First-principles data

DFT-HSE06 gives ordered Mg0.5Cd0.5Y3Al2 [P4/mmm] (superlattice, 2/2 stacking) a mean atomic volume of 24.4 A^3/atom. r2SCAN+rVV10 predicts that Hf1 S4 W1 [Cmm2] (remark: doubtful: it includes the strain energy of another functional's geometry) has a ΔE_f of -1.17 eV/atom. DFT-PBEsol predicts that NdGa2Sb [P4/mmm] has a ΔE_f of -0.62 eV/atom. DFT-PBEsol gives Cu5 In1 [P-3m1] a mean atomic volume of 13.4 A^3/atom. BEEF-vdW gives Na2 Rh1 Sb1 Se4 [P2_1/m] (superlattice, 2/2 stacking) (remark: doubtful: the gap is so narrow that the bands may be inverted) a hole effective mass m_h* harmonically averaged over directions of 0.949 m₀. AM05 predicts that Ag1 B1 Pt1 [P-3m1] (superlattice, 4/4 stacking) has a density of states within about 0.4 eV of the Fermi energy of 0.392 states/eV per atom. PET-OMat-S (machine-learned potential) predicts that Ca1 Ga7 Mg1 Sr1 [P-4m2] (superlattice, 2/2 stacking) has an elastic tensor component C44 of 22.13 GPa, a ν (Hill average) of 0.279, an aggregate compressional wave velocity V_P of 4.005 km/s, a transverse elastic wave velocity in the polycrystal of 2.218 km/s and a Debye temperature derived from elastic moduli of 263.6 K. PBEsol+DMFT gives C1 Ge1 Mn1 Zr1 [P-6m2] a theoretical band gap of 0.00 eV. DFT-r2SCAN gives C1 Lu3 Pb1 [Pm-3m] a density of states within about 0.4 eV of the Fermi energy of 0.399 states/eV per atom. DFT-HSE06 gives ordered Hf0.5Ti0.5PdNiAl [P-4m2] (superlattice, 1/1 stacking) (remark: doubtful: it includes the strain energy of another functional's geometry) a ΔE_f of -0.76 eV/atom. PET-OMAD-S+D3(BJ) (machine-learned potential) gives ordered Ba0.5Ca0.5ZnBiH [Pm] (superlattice, 1/1 stacking) a bulk elastic modulus of 47 GPa. DFT-r2SCAN gives Si1 Zr2 [I4/mcm] a lattice parameter a of 6.628 Å, a unit-cell parameter c of 5.299 Å, a mass density of 6.007 g/cc, a mean nearest-neighbor separation of 2.768 Å and an average bond length from Si to its 10 closest atoms of 2.792 Å. As measured, it has a = 6.57 Å and a density of 6 g/cm³ (C16).